Calculated properties

- CsNaAgBr3 (space group P21/m): r2SCAN+rVV10 electron effective mass m$_{e}$* along the b direction 0.44 m_e, m$_{e}$* (5° from c*) 0.57 m_e, electron effective mass m$_{e}$* at 5° from a 0.65 m_e
- UTl5Te5 (space group #2): r2SCAN+rVV10 electron effective mass m$_{e}$* at 3° from a 1.4 m_e, m$_{e}$* at 22° from the (010) plane normal 3.0 m_e, electron effective mass perpendicular to the ab plane 31 m_e
- AgAu(CN)$_{4}$ (space group P2/c): r²SCAN electron effective mass m$_{e}$* at 24° from a 1.3 m_e, electron effective mass m$_{e}$* along the b direction 1.5 m_e, m$_{e}$* at 15° from [101] 2.4 m_e
- Bi$_{3}$MnO$_{7}$ (space group Pm): r2SCAN+U electron eff. mass (6° off the (100) normal) 0.63 m_e, electron effective mass m$_{e}$* along the b direction 1.4 m_e, electron effective mass in a direction tilted 6 degrees from the c axis 4.7 m_e
- CsCuS (space group Pnma): r2SCAN+rVV10 electron effective mass m$_{e}$* along the b direction 0.17 m_e, m$_{e}$* along a 0.77 m_e, m$_{e}$* along c 0.88 m_e
- C$_{14}$H$_{14}$FeO$_{7}$ (space group P2$_{1}$): r2SCAN+rVV10 electron effective mass m$_{e}$* along the b direction 4.6 m_e, m$_{e}$* along a 46 m_e
- Ba3CaTi2O8 (space group P-3m1): r²SCAN in-plane (ab) electron effective mass 1.8 m_e, m$_{e}$* along c 1.2 m_e
- Cu$_{2}$HfTe$_{2}$Se (space group C2/m): r²SCAN electron effective mass m$_{e}$* along the b direction 0.26 m_e, m$_{e}$* at 8° from [101] 1.3 m_e, electron effective mass in a direction tilted 21 degrees from the c axis 3.4 m_e